Calculated properties

* monoclinic Na3HBrCl [P21/m, monoclinic]: r2SCAN+rVV10 effective electron mass in the b direction 0.72 mₑ, m_e* (12° from [101]) 0.80 mₑ, m_e* (17° from [10−1]) 1.7 mₑ
* trigonal Nb3SI6Br [P3m1, trigonal]: r2SCAN+rVV10 effective mass of electrons in the (001) plane 2.2 mₑ, electron effective mass along [001] 0.78 mₑ